GGA-PBE gives Al8 Cu1 Rh2 Ti1 (Cmmm, orthorhombic) a lattice constant a of 5.452 Å, a cell parameter along the b axis of 8.861 Å, a c-axis length of 8.803 Å, a mass per unit volume of 4.163 g/cm3 and a mean nearest-neighbor separation of 2.584 Å.
LDA gives Ba2TiVS6 (P-3m1) (-1.5% biaxial strain in the (11-20) plane) a lattice constant a of 6.520 Å, a c-axis length of 5.424 Å, a mass per unit volume of 4.644 g/cm3, a mean nearest-neighbor separation of 2.520 Å, a min. Ti–1NN distance of 2.370 Å and a maximum distance from Ti to its first-shell neighbors of 2.383 Å.
SCAN predicts that a two-dimensional (2D) nanosheet of Bi2Te3 (bismuth telluride) (isotropic in-plane strain of +1%) has a strain energy of 1.130 meV atom⁻¹ and an average in-plane stress (tensile positive) of 0.725 N/m.
GFN1-xTB (tight binding) gives rock-salt PbSe (Fm-3m) (+1.6% biaxial strain in the (001) plane, other dimensions held) a strain energy of 11.52 meV atom⁻¹ and a mean in-plane normal stress in the tension-positive convention of 4.256 GPa.
PBE+U predicts that Ag1 Cs1 Mn1 O3 (Cmcm, orthorhombic) has a ΔHf of -1.34 eV atom⁻¹.
PET-OMat-S (machine-learned potential) gives K1 Rb1 S3 (Cmc2_1, orthorhombic) (ε_[001] = +3%, uniaxial) a cell volume per atom of 30.6 Å³/atom.
GGA-PBE gives Hg1 Mn1 S2 (Cm, monoclinic) a lattice constant a of 6.970 Å, a cell parameter along the b axis of 4.091 Å, a c-axis length of 6.701 Å, a mass per unit volume of 5.556 g/cm3, a mean nearest-neighbor separation of 2.436 Å and a lattice angle β of the conventional cell of 90.63 deg.
GGA-PBE predicts that Al2 In2 N5 Y1 (Cm, monoclinic) (ε_[010] = -1%, uniaxial) has a calculated band gap Eg of 1.12 eV.
r²SCAN gives Ga5 Ti1 V1 (Pmc2_1, orthorhombic) (biaxial ε∥ = +1%, (010) plane) a N(E) within ~0.4 eV of EF of 0.442 states/eV per atom, a strain energy of 2.619 meV atom⁻¹ and a mean in-plane normal stress in the tension-positive convention of 2.608 GPa.
GGA-PBEsol predicts that Ge2 Si6 Ta1 Ti2 V1 (C2, monoclinic) has a lattice constant a of 8.554 Å, a cell parameter along the b axis of 8.232 Å, a c-axis length of 4.766 Å, a mass per unit volume of 6.347 g/cm3, a mean nearest-neighbor separation of 2.522 Å and a lattice angle β of the conventional cell of 90.06 deg.
r²SCAN predicts that SnSiGe2O8 (P-1) has an average electron effective mass of 0.28 m_0.
HSE06@PBE gives ordered In0.75Ga0.25Se0.5S0.5 (P3m1, trigonal) (biaxial ε∥ = +1.5%, (0001) plane) a calculated Eg (direct) of 0.581 eV.
MACE-MPA-0 (machine-learned potential) predicts that AgCuO4 (Amm2) (remark: doubtful: it relaxed to a cell whose proportions differ from the given one's by over 8%) has a ΔHf of 0.03 eV atom⁻¹.
GGA-PBE predicts that Co1 Cu1 Nb2 (P4/mmm, tetragonal) has a cell volume per atom of 14.7 Å³/atom.
rev-vdW-DF2 gives PbRuN2 (R3m) a lowest ω_opt(Γ) (< 0 if imaginary) of 46.24 cm^-1.
vdW-DF-cx gives NaSbBr2Cl2 (Pm) (+3% biaxial strain in the (100) plane, other dimensions held) a calculated band gap Eg of 1.65 eV.
SCAN gives K1 La1 Nb1 O6 Zr1 (F-43m, cubic) (at 10 gigapascals) a calculated band gap Eg of 0.00 eV.
SevenNet-0 (machine-learned potential) predicts that Ba2TiPbO6 (P4/mmm) has a bulk modulus of 118 GPa.
GGA-PBE gives ZrCo3Si4 (Pmm2) (on the lattice of ZrTi3Si4) a mean nearest-neighbor separation of 2.387 Å and a Co-site bond distance averaged over the first neighbor shell of 2.785 Å.
r²SCAN gives K3 Ni2 O6 Y1 (Pnnm, orthorhombic) a maximum site-projected spin moment of 1.790 μB.
GGA-PBEsol predicts that ordered Ge0.5Si0.5O2 (Cmmm, orthorhombic) (ε_[001] = -1.2%, uniaxial) has a lattice constant a of 6.080 Å, a cell parameter along the b axis of 6.141 Å, a c-axis length of 2.746 Å, a mass per unit volume of 5.336 g/cm3, a mean nearest-neighbor separation of 1.801 Å and a min. Ge–1NN distance of 1.847 Å.
GGA-PBEsol predicts that N8 Si1 Zr5 (F-43m, cubic) has a calculated Eg (direct) of 0.857 eV.
LDA gives Al1 Ga1 N1 P1 (P3m1, trigonal) a cell volume per atom of 14.8 Å³/atom.
MACE-MPA-0 (machine-learned potential) predicts that B2 Ba2 Hg1 O6 (R-3m, rhombohedral) has a cell volume per atom of 14.7 Å³/atom.